formula; symmetry; system; functional; result; lab value
Nb3Ru2Mo2; R-3m; -; HSE06 hybrid DFT; theoretical band gap E_g 0.00 eV; -
tetragonal FePt₃Cu₂; P4/mmm; -; DFT (PBEsol); lowest optical-branch frequency at the BZ center (negative for an imaginary mode) 90.30 cm-1; -
Mn2PtAl3; Pmmm; spins up-up-down-down; HSE06 hybrid DFT; total magnetic moment per atom 0.00 Bohr magnetons per atom; -
Cu2NiSn; P4/mmm; -; HISS; theoretical band gap E_g 0.00 eV; -
tetragonal Sr₂Pd₄As₃Bi; P4̄m2; -; r2SCAN meta-GGA; DOS within ~0.2 eV of E_F 0.493 states/eV per atom; -
Sc2O3; C2/m; +3.6% shear strain between [001] and [010]; HSE06 hybrid DFT; theoretical band gap E_g 5.51 eV; unstrained Sc2O3 (Ia-3): band gap = 5.7 eV
hexagonal Hf₂Se (dihafnium selenide); P6₃/mmc; -; HSE06 hybrid DFT; theoretical band gap E_g 0.00 eV; -
rhombohedral La₂Co₂Ge; R3̄m; -; r2SCAN meta-GGA; "density 6.352 g/cc; average nearest-neighbour interatomic distance 2.588 Å; unit-cell parameter a 4.022 Å; c 26.22 Å; mean distance between the germanium site and the 6 closest atoms 2.394 Å"; -